Compound & Symmetry & Case & experimental value & Method & Result \\
\hline
Pr$_2$Zr$_2$O$_5$S$_2$ & I4/mmm & - & - & PBEsol & density 5.395 g/cc; ⟨d$_{NN}$⟩ 2.269 Å; length of lattice vector a 3.965 Å; cell parameter along the c axis 23.83 Å; average Zr-site bond length (5 nearest neighbors) 2.044 Å \\
MgSn$_3$O$_4$ & I4mm & - & - & r²SCAN+D3(BJ) & density 5.485 g/cc; ⟨d$_{NN}$⟩ 2.071 Å; length of lattice vector a 5.373 Å; cell parameter along the c axis 9.321 Å; average Mg-site bond length (4 nearest neighbors) 1.993 Å \\
KCuMnCl$_6$ & P312 & - & - & r2SCAN & density 2.602 g/cc; ⟨d$_{NN}$⟩ 2.486 Å; length of lattice vector a 6.296 Å; average Cu-site bond length (6 nearest neighbors) 2.408 Å \\
NiZnSi$_6$N$_6$ & Fm-3m & - & - & HSE06 & density 1.544 g/cc; ⟨d$_{NN}$⟩ 1.635 Å; length of lattice vector a 11.74 Å; average first-shell bond length around the Si site 1.547 Å \\
Ca2OF2 & P-3m1 & - & - & HSE06 & density 3.236 g/cc; ⟨d$_{NN}$⟩ 2.304 Å; length of lattice vector a 3.600 Å; cell parameter along the c axis 6.134 Å; average O-site bond length (6 nearest neighbors) 2.475 Å \\
lithium gallium nitride & Ia-3 & -2% biaxial strain in the (110) plane & unstrained Li3GaN2 (cubic, Ia-3): density 3.35 g/cm³ (experimental, not X-ray density) & r2SCAN & density 3.724 g/cc; ⟨d$_{NN}$⟩ 1.996 Å; minimum first-shell coordination distance d$_{min}$ of Li 2.012 Å; distance from Li to its farthest first-shell neighbor 2.521 Å; out-of-plane strain ε$_⊥$ for the (110) orientation 0.842 % \\
Ti$_2$MnIr$_2$PdMg$_2$ & P-4m2 & - & - & r2SCAN & density 9.441 g/cc; ⟨d$_{NN}$⟩ 2.694 Å; length of lattice vector a 4.405 Å; cell parameter along the c axis 6.254 Å; average Mg-site bond length (14 nearest neighbors) 2.880 Å \\
YCrGa$_5$ & P4/mmm & spins alternating (100) planes & - & PBEsol & density 6.590 g/cc; ⟨d$_{NN}$⟩ 2.640 Å \\